Simulation summary

TaNbB4 (space group No. 47), 1:1 superlattice by HSE (remark: doubtful: it includes the strain energy of another functional's geometry) -> energy of formation -0.77 eV per atom